Computed values

MgZn3Se4 (space group P-43m), Na replacing Zn (NaZn), alloy with ordered site occupancies; HSE06; nearest-neighbour distance d_NN of Na (neighbour: Se), charge +1 2.59 angstrom; off-center distance of the Na dopant, charge state +1 0.76 angstrom; nearest-neighbour distance d_NN of Na (neighbour: Se), charge 0 2.69 angstrom; off-center distance of the Na dopant, charge state 0 0.14 angstrom; nearest-neighbour distance d_NN of Na (neighbour: Se), charge -1 2.68 angstrom; off-center distance of the Na dopant, charge state -1 0.02 angstrom